* 3C-SiC, Fe_Si defect, 3C polytype, charge 0, spin 2, about C3v symmetry, nucleus: C with 4 Si at 1.88 to 1.89 Å, 4.75 Å from the atom with the most spin, mean of 3 alike: r2SCAN on HSE06 geometries (remark: may be spin-contaminated) atomic spin population (Voronoi partitioning) 0.004 electrons
* monoclinic HfO2, (Ca_Hf + Ta_Hf) complex, charge 0, spin 1/2, about C1 symmetry, nucleus: Hf with 7 O at 2.04 to 2.26 Å, 3.98 Å from the atom with the most spin: PBEsol on HSE06 geometries (remark: this charge is never the stable one) atomic spin population (Voronoi partitioning) 0.007 electrons
* C in Fd-3m, O on C's site next to S on C's site, charge +1, spin 1/2, about Cs symmetry, nucleus: C with 4 C at 1.50 to 1.56 Å, 1.5 Å from the atom with the most spin: r2SCAN on HSE06 geometries atomic spin population (Voronoi partitioning) -0.011 electrons
* ordered Hf0.5Zr0.5O2 in Pc, (C_O + C_O) complex, polar orthorhombic phase, Hf and Zr in alternate (001) planes, charge -1, spin 1/2, on the O site with 2 Hf and 2 Zr at a mean 2.19 Å and the O site with 2 Hf and 2 Zr at a mean 2.19 Å, about C1 symmetry, nucleus: Hf with 6 O at 2.05 to 2.26 Å and 1 C at 2.33 Å, 3.57 Å from the atom with the most spin: DFT-HSE06 (remark: this charge is never the stable one) atomic spin population (Voronoi partitioning) 0.051 electrons, site-projected net spin of s character (PAW sphere) 0.002 electrons, p-projected spin magnetization within the atom's PAW sphere 0.002 electrons, d-orbital spin population in the atom's PAW sphere 0.039 electrons
* cubic Y2O3 in Ia-3, interstitial H next to interstitial H, charge -1, spin 1/2, about C3 symmetry, nucleus: Y with 6 O at 2.26 to 2.32 Å and 1 H at 2.46 Å, 2.46 Å from the atom with the most spin, mean of 3 alike: DD-PBE0 on HSE06 geometries (remark: this charge is never the stable one) atomic spin population (Voronoi partitioning) -0.003 electrons
* hexagonal La2O3 in P-3m1, Si on La's site next to a vacancy of O, charge 0, spin 1/2, on the O site with 4 La at a mean 2.39 Å, about Cs symmetry, nucleus: La with 7 O at 2.36 to 2.77 Å, 3.99 Å from the atom with the most spin, mean of 2 alike: DFT-HSE06 (remark: this charge is never the stable one) atomic spin population (Voronoi partitioning) 0.002 electrons, d-orbital spin population in the atom's PAW sphere 0.001 electrons
* zircon-type HfSiO4, (F_O + Va_O) complex, charge 0, spin 1/2, about Cs symmetry, nucleus: O with 1 Si at 1.63 Å and 2 Hf at 2.12 to 2.25 Å, 3.03 Å from the atom with the most spin, mean of 2 alike: r2SCAN on HSE06 geometries (remark: this charge is never the stable one) atomic spin population (Voronoi partitioning) 0.054 electrons
* rutile SnO2, Cd_Sn defect, charge 0, spin 1, about D2h symmetry, nucleus: Sn with 6 O at 2.05 to 2.07 Å, 2.05 Å from the atom with the most spin, mean of 8 alike: DFT-HSE06 atomic spin population (Voronoi partitioning) -0.002 electrons, site-projected net spin of s character (PAW sphere) -0.004 electrons, p-projected spin magnetization within the atom's PAW sphere -0.002 electrons, d-orbital spin population in the atom's PAW sphere 0.004 electrons, f-orbital spin population in the atom's PAW sphere 0.001 electrons
* wurtzite AlN, vanadium incorporated on the aluminum sublattice, charge -1, spin 3/2, about C1 symmetry, nucleus: V with 4 N at 2.06 to 2.11 Å, part of the defect and with the most spin: r2SCAN on HSE06 geometries atomic spin population (Voronoi partitioning) 2.508 electrons
* wurtzite GaN in P63mc, Ge on Ga's site next to interstitial N, charge +1, spin 1/2, about C1 symmetry, nucleus: Ge with 4 N at 1.80 to 1.88 Å, part of the defect, 2.66 Å from the atom with the most spin: PBEsol on HSE06 geometries atomic spin population (Voronoi partitioning) 0.021 electrons
* zinc blende Si0.5Ge0.5, Fe_Si defect, an ordered alloy, charge 0, spin 2, about C3v symmetry, nucleus: Ge with 3 Si at 2.38 to 2.41 Å and 1 Fe at 2.43 Å, 2.43 Å from the atom with the most spin, mean of 3 alike: r2SCAN on HSE06 geometries (remark: a mean over unlike nuclei or directions) atomic spin population (Voronoi partitioning) 0.085 electrons
* β-Si3N4, (C_Si + Ti_Si) complex, charge -3, spin 1/2, about C1 symmetry, nucleus: Si with 4 N at 1.65 to 1.75 Å, 3.08 Å from the atom with the most spin: DFT-HSE06 atomic spin population (Voronoi partitioning) 0.004 electrons, site-projected net spin of s character (PAW sphere) 0.002 electrons, p-projected spin magnetization within the atom's PAW sphere 0.002 electrons
* rutile TiO2, Ir_Ti defect, charge 0, spin 1/2, about C2h symmetry, nucleus: Ir with 6 O at 1.96 to 2.02 Å, part of the defect and with the most spin: r2SCAN on HSE06 geometries atomic spin population (Voronoi partitioning) 0.602 electrons
* zinc-blende GaAs in F-43m, Pd on Ga's site, charge 0, spin 3/2, about Td symmetry, nucleus: Ga with 4 As at 2.45 Å, 6.92 Å from the atom with the most spin, mean of 12 alike: DD-PBE0 on HSE06 geometries (remark: the ground state is unsure) atomic spin population (Voronoi partitioning) 0.001 electrons
* diamond cubic Si in Fd-3m, (Al_Si + Au_Si) complex, charge 0, spin 1, about C3v symmetry, nucleus: Si with 4 Si at 2.36 to 2.37 Å, 5.78 Å from the atom with the most spin, mean of 3 alike: DFT-HSE06 (remark: the ground state is unsure) atomic spin population (Voronoi partitioning) 0.020 electrons, site-projected net spin of s character (PAW sphere) 0.001 electrons, p-projected spin magnetization within the atom's PAW sphere 0.009 electrons, d-orbital spin population in the atom's PAW sphere 0.001 electrons
* diamond-cubic Ge in Fd-3m, (Va_Ge + F_i) complex, at the measured lattice, charge -1, spin 1, about Cs symmetry, nucleus: Ge with 4 Ge at 2.45 to 2.48 Å, 6.68 Å from the atom with the most spin, mean of 2 alike: DD-PBE0 on HSE06 geometries (remark: the ground state is unsure; probably depends on the cell's size) atomic spin population (Voronoi partitioning) 0.023 electrons
* zinc-blende GaP in F-43m, P on Ga's site, charge +1, spin 1/2, about C3v symmetry, nucleus: Ga with 4 P at 2.35 to 2.43 Å, 4.57 Å from the atom with the most spin, mean of 6 alike: PBEsol on HSE06 geometries atomic spin population (Voronoi partitioning) 0.002 electrons
* MgO in Fm-3m, Ni on Mg's site, charge +1, spin 1/2, about D4h symmetry, nucleus: Ni with 6 O at 1.94 to 2.13 Å, part of the defect and with the most spin: PBEsol on HSE06 geometries atomic spin population (Voronoi partitioning) 0.734 electrons
* m-ZrO2, (Ga_Zr + Ge_Zr) complex, charge 0, spin 1/2, about C1 symmetry, nucleus: Zr with 7 O at 2.02 to 2.37 Å, 2.37 Å from the atom with the most spin: DD-PBE0 on HSE06 geometries (remark: a lower, rearranged state exists) atomic spin population (Voronoi partitioning) 0.002 electrons